Calculated properties

Zr4CN2S2 [R-3m], wavelength: 633, thickness: 10 by PBE => flat-surface absorptance averaged over the solar spectrum 60 %, visible light transmittance of a 10 nm thick film 51 %, photon-energy span of the hyperbolic band 0.59 eV
L12 TiAl3 [Pm-3m] by r2SCAN => ρ_ph(300 K) along the best-conducting direction (r2SCAN) 10.84 μΩ-cm, r2SCAN electrical resistivity anisotropy ratio (max/min) 1, ρ_ph(77 K) from Ziman's formula with r2SCAN 0.86 μΩ-cm, r2SCAN phonon-limited TCR at room temperature 0.41 % per K, r2SCAN Drude scattering time τ at room temperature 12.5 fs, intraband plasma energy at the r2SCAN level 6.02 eV
AuNb3B4 [P-6m2] by r2SCAN => total magnetic moment per atom 0.0 μB/atom
ScOF [Pmn21] by r2SCAN, static, by perturbation theory => static Kurtz–Perry effective NLO coefficient d_KP 5.57 pm/V, maximum static SHG coefficient for parallel polarizations 8.81 pm/V
rutile TiO2 [P4_2/mnm] by vdW-DF3-opt2 => mass density 4.23 g/cm³, energy above the convex hull of competing phases 9 meV atom⁻¹ [measured: density = 4260 kg/m³ (rutile, 298 K)]
BeCsB3N4 [P6_3/mmc], temperature: 300 by Boltzmann equation in r2SCAN => Tr(κ_L)/3 at room temperature from DFT (r2SCAN) and the Boltzmann transport equation 16.91 W/mK, lattice thermal conductivity along the least conductive direction at room temperature (r2SCAN) 2.47 W/mK, κ_ph anisotropy (most conductive over least conductive direction) at room temperature in r2SCAN 9.7, mean fractional phonon linewidth ⟨Γ/ω⟩ at room temperature from r²SCAN 5.3 %, Wigner coherence term as a fraction of the total lattice thermal conductivity at room temperature (r2SCAN, Boltzmann transport) 1 %
AlTh2H4 [I4/m] by r2SCAN => total magnetic moment per atom 0.0 μB/atom
NiNa2P2 [P2_1/c] by r2SCAN => formation enthalpy -0.5 eV per atom